[r2SCAN+U] cubic BaFeO3 in Pm-3m: shear modulus = 94 GPa, Young's modulus = 234 GPa
[r²SCAN] KLaMgWO6 in Pc: shear modulus = 69 GPa, Young's modulus = 177 GPa
[r2SCAN+rVV10] Bi2CdGeS6 in Pmn21: shear modulus = 9 GPa, Young's modulus = 26 GPa
[r2SCAN+rVV10] ordered K0.5Na0.5H2N3O9 in P1: shear modulus = 5 GPa, Young's modulus = 14 GPa
[r²SCAN] Li2PdAl in F-43m: shear modulus = 33 GPa, Young's modulus = 87 GPa
[r2SCAN+rVV10] MgGa2Sb2Te in Imm2: shear modulus = 24 GPa, Young's modulus = 61 GPa
[r²SCAN] CsTa3Te2S4 in Amm2: shear modulus = 19 GPa, Young's modulus = 49 GPa
[r2SCAN+U] hexagonal yttrium orthoferrite in P63cm: shear modulus = 76 GPa, Young's modulus = 198 GPa
[r²SCAN] NiP in Pbca: shear modulus = 79 GPa, Young's modulus = 204 GPa
[r²SCAN] Nb6AuBi in Cmcm: shear modulus = 29 GPa, Young's modulus = 81 GPa
[r2SCAN+U+rVV10] CoSc2O4 in Fd-3m: shear modulus = 74 GPa, Young's modulus = 195 GPa
[r²SCAN] Co2Ga2GeSb in R3m: shear modulus = 35 GPa, Young's modulus = 95 GPa
[r2SCAN+rVV10] CsTe4 in P21/c: shear modulus = 8 GPa, Young's modulus = 20 GPa
[r²SCAN] BaRh8Ga6Bi2 in P4/mmm: shear modulus = 50 GPa, Young's modulus = 128 GPa
[PBEsol] Mg5Pd2Pt4Tl in P4/mmm: shear modulus = 48 GPa, Young's modulus = 129 GPa
[r²SCAN] ZrTa2SnC2 in P-3m1: shear modulus = 117 GPa, Young's modulus = 285 GPa